formula, case, functional, remark, "Ea,fwd [eV]"
normal Si-Si bond close to the Si(001)/SiO2 interface in model 2, "1.9 Å into the Si from interface 1, total charge 0, reaction: Si-Si + NH3 → Si-NH2 + H-Si", r2SCAN meta-GGA, "one path at one site in one model; an end point may not be fully relaxed; more than one step, with one saddle converged; the path dips below its start; not checked against measurements", 1.89